DFT (PBEsol) predicts that a (11-20)-oriented surface of trigonal ordered GaAs0.5Sb0.5 (space group P3m1, No. 156) (film thickness 10.6 Å) has a calculated band-gap energy of 0.78 eV. Experimentally, bulk GaAs0.5Sb0.5 (alloy, F-43m) has a band gap of 0.81 eV.